Computed values

According to DFT-LDA, Ga substituting for B (site 2 of 3) in HfFeB4 in Cmmm (1 in 16) has a DOS within ~0.4 eV of EF of 0.382 states/eV per atom. According to HSE, In substituting for Ga in Sc4PdAu2Ga in R-3m (1 in 4) has a DOS within ~0.4 eV of EF of 0.490 states/eV per atom. At the GGA-PBEsol level, N_O (2-fold site) in Rh2PtCdO6 in Cmmm (1 in 24) shows a DOS within ~0.4 eV of EF of 0.570 states/eV per atom. According to r2SCAN+SOC, V_Sb^0 (next to 10 Ti) in AuTi10Sb5 in C2 (32-atom cell) has a DOS within ~0.4 eV of EF of 0.938 states/eV per atom. According to vdW-DF-cx, Cu substituting for Ni (3-fold site) in Ti4NbNi3Ge4 in Pm (1 in 6) has a DOS within ~0.4 eV of EF of 0.698 states/eV per atom. According to LDA (VWN), CrPt7 in Fm-3m has a DOS within ~0.4 eV of EF of 1.306 states/eV per atom, a spin polarization near the Fermi level of 24.35 % and a largest on-site spin moment of 2.786 Bohr magnetons. According to r²SCAN, Ti2ZrCoRh2 in I4mm has a DOS within ~0.4 eV of EF of 0.680 states/eV per atom and a spin polarization near the Fermi level of 17.45 %. According to WC, RuMoTi2 in P4/mmm has a DOS within ~0.4 eV of EF of 0.866 states/eV per atom. According to HSE, Rh6SrSbAs3 in P-6m2 has a DOS within ~0.4 eV of EF of 0.380 states/eV per atom. At the r²SCAN level, CoCuAs in P4/nmm shows a DOS within ~0.4 eV of EF of 0.576 states/eV per atom, a spin polarization near the Fermi level of 21.75 % and a largest on-site spin moment of 0.600 Bohr magnetons. At the r2SCAN+D4 level, H_i^0 in AlMg3B8 in P6/mmm (48-atom cell) shows a DOS within ~0.4 eV of EF of 0.153 states/eV per atom. According to r2SCAN+SOC, Ti_i^0 in Mo3Ti5N4 in Pmm2 (24-atom cell) has a DOS within ~0.4 eV of EF of 0.574 states/eV per atom.